r2SCAN gives the yttrium platinum palladium silicide Y2Pt3PdSi2 [P3m1, #156] a resistivity at 300 K of 21.2 μΩ cm.